According to PBE, WMoO6 (space group Pm) (remark: doubtful: it includes the strain energy of another functional's geometry) has a total energy with respect to the P21/m configuration with 0% unlike-atom pairs of -1.892 meV/atom.